Computed values

formula	system	functional	remark	result
amorphous indium gallium zinc oxide with an atomic ratio of In:Ga:Zn = 3:1:1	In atom (bonded to 6 O; 3.38 Å from the defect) at an O vacancy holding two H (charge 0; as two H on metals; the missing O was bonded to 1 In and 3 Zn; nearest metals Zn at 1.9 Å, Zn at 2.1 Å, In at 2.1 Å, Zn at 2.8 Å and Zn at 3.3 Å)	HSE06 on r2SCAN geometries	such values missed their lab check, which had only other elements; a learned potential made the glass	quadrupole coupling C_Q of ¹¹⁵In 183 MHz
amorphous indium gallium zinc oxide with an atomic ratio of In:Ga:Zn = 10:1:1	In atom (bonded to 6 O at 2.11 to 2.62 Å), pristine structure from quench run 3	r2SCAN with semicore states	such values missed their lab check, which had only other elements; a learned potential made the glass; the sign means little, as η is near 1	quadrupole coupling C_Q of ¹¹⁵In -123 MHz
amorphous indium gallium zinc oxide with an atomic ratio of In:Ga:Zn = 1:1:2	In atom (bonded to 5 O; 2.78 Å from the defect) at interstitial H (charge -1; as a hydroxyl; nearest metals Zn at 2.5 Å, Zn at 2.5 Å, Zn at 2.6 Å, Ga at 2.7 Å and In at 2.8 Å)	LAK on r2SCAN geometries	such values missed their lab check, which had only other elements; a learned potential made the glass; metals trap two of the electrons, and in HSE06 such forms are almost never as stable as charge +1; includes a lasting rearrangement of the glass	quadrupole coupling C_Q of ¹¹⁵In 244 MHz
glassy InGaZnO4	In atom (bonded to 6 O; to 5 O without the defect; 3.12 Å from the defect) at interstitial H (charge -1; as a hydroxyl; nearest metals Zn at 2.2 Å, Ga at 2.2 Å, Ga at 2.6 Å, Zn at 2.8 Å and In at 3.1 Å)	LAK on r2SCAN geometries	such values missed their lab check, which had only other elements; a learned potential made the glass; metals trap two of the electrons, and in HSE06 such forms are almost never as stable as charge +1; includes a lasting rearrangement of the glass	quadrupole coupling C_Q of ¹¹⁵In -338 MHz
amorphous indium gallium zinc oxide with an atomic ratio of In:Ga:Zn = 4:2:3	In atom (with a share of the trapped electrons; neighbours O at 2.17, 2.21 and 2.27 Å; nearest metal In at 2.89 Å; 3.73 Å from the defect) at interstitial H (charge -1; as a hydroxyl; nearest metals Zn at 2.4 Å, Zn at 2.4 Å, Ga at 2.5 Å, Zn at 2.6 Å and Ga at 2.8 Å)	LAK on r2SCAN geometries	such values missed their lab check, which had only other elements; a learned potential made the glass; it may ionize in a larger cell; metals trap two of the electrons, and in HSE06 such forms are almost never as stable as charge +1	quadrupole coupling C_Q of ¹¹⁵In 310 MHz; field-gradient asymmetry η 0.63
amorphous indium gallium zinc oxide with an atomic ratio of In:Ga:Zn = 1:3:6	In atom (bonded to 5 O at 2.03 to 2.47 Å), pristine structure from quench run 1	r2SCAN with semicore states	such values missed their lab check, which had only other elements; a learned potential made the glass	quadrupole coupling C_Q of ¹¹⁵In 294 MHz
amorphous indium gallium zinc oxide with an atomic ratio of In:Ga:Zn = 4:1:1	In atom (bonded to 6 O; to 5 O without the defect; 3.96 Å from the defect) at an O vacancy holding one H (charge -1; as H on metal; the missing O was bonded to 4 In; nearest metals In at 1.8 Å, In at 2.0 Å, In at 2.6 Å, In at 2.8 Å and In at 3.4 Å)	LAK on r2SCAN geometries	such values missed their lab check, which had only other elements; a learned potential made the glass; it may ionize in a larger cell; metals trap two of the electrons, and in HSE06 such forms are almost never as stable as charge +1	quadrupole coupling C_Q of ¹¹⁵In -242 MHz
amorphous indium gallium zinc oxide with an atomic ratio of In:Ga:Zn = 3:1:2	In atom (bonded to 5 O at 2.04 to 2.29 Å), pristine structure from quench run 2	HSE06 on r2SCAN geometries	such values missed their lab check, which had only other elements; a learned potential made the glass	quadrupole coupling C_Q of ¹¹⁵In 223 MHz
amorphous indium-gallium oxide (1:1 In:Ga)	In atom (bonded to 6 O; 2.61 Å from the defect) at interstitial H (charge -1; as a hydroxyl; nearest metals Ga at 2.6 Å, In at 2.6 Å, In at 2.6 Å, In at 2.7 Å and In at 3.2 Å)	LAK on r2SCAN geometries	such values missed their lab check, which had only other elements; a learned potential made the glass; it may ionize in a larger cell; metals trap two of the electrons, and in HSE06 such forms are almost never as stable as charge +1	quadrupole coupling C_Q of ¹¹⁵In 229 MHz
amorphous indium gallium zinc oxide with an atomic ratio of In:Ga:Zn = 2:1:3	In atom (bonded to 5 O; to 6 O without the defect; 2.51 Å from the defect) at an O vacancy holding one H (charge +1; as H on metal; the missing O was bonded to 1 In and 2 Zn; nearest metals Zn at 2.0 Å, Zn at 2.2 Å, In at 2.5 Å, Zn at 3.0 Å and In at 3.1 Å)	LAK on r2SCAN geometries	such values missed their lab check, which had only other elements; a learned potential made the glass	quadrupole coupling C_Q of ¹¹⁵In -362 MHz
amorphous In-Ga oxide (In:Ga = 1:5)	In atom (bonded to 6 O; 2.50 Å from the defect) at interstitial H (charge -1; as a hydroxyl; nearest metals Ga at 2.5 Å, In at 2.5 Å, Ga at 2.5 Å, Ga at 2.8 Å and In at 2.9 Å)	DFT-r2SCAN	such values missed their lab check, which had only other elements; a learned potential made the glass; metals trap two of the electrons, and in HSE06 such forms are almost never as stable as charge +1	quadrupole coupling C_Q of ¹¹⁵In -405 MHz; field-gradient asymmetry η 0.18
amorphous In-Ga-Zn oxide (In:Ga:Zn = 1:3:2)	In atom (bonded to 5 O at 2.08 to 2.20 Å), defect-free, quenched sample 7	HSE06 on r2SCAN geometries	such values missed their lab check, which had only other elements; a learned potential made the glass	quadrupole coupling C_Q of ¹¹⁵In 221 MHz